{"formula": "Ti₆GaSi", "sg": "P6̄m2, hexagonal", "case": "Si-site As, 1 in 6", "xc": "optB88-vdW", "density of states N(E) averaged over approximately E_F ± 0.4 eV [states/eV per atom]": 1.044}